DFT results

α-GeTe in R3m, #160, aluminum atom occupying a germanium lattice site
functional: r2SCAN+rVV10 with HSE06 band edges
transition level above valence band (+1/0): 0.18 eV
transition level below conduction band (+1/0): 0.55 eV
transition level above valence band (0/-1): 0.38 eV
transition level below conduction band (0/-1): 0.34 eV

DyCoGa$_{5}$ (100) surface in P4/mmm, #123, terminated by half a plane of Ga, with DyCoGa$_{2}$ beneath
functional: r²SCAN
outer atoms move out from slab middle (Ga): -0.02 Å

PtS (100) surface in P4$_{2}$/mmc, #131, terminated by half a plane of PtS$_{2}$, with Pt beneath
functional: r²SCAN
outer atoms move out from slab middle (Pt): -0.29 Å
outer atoms move out from slab middle (S): -0.13 Å

Sc$_{3}$InS$_{6}$ in R3, #146, magnesium atom occupying an indium lattice site, growth conditions giving the lowest defect formation energy
functional: r2SCAN with HSE06 band edges
formation energy with Fermi level at valence band top (charge +1): 0.70 eV
formation energy with Fermi level at valence band top (charge -1): 1.44 eV